{"compound": "Ti4CSb2P", "space_group": "P-3m1", "method": "r2SCAN", "density of states at the Fermi level with spin-orbit coupling [per eV per atom]": 0.68}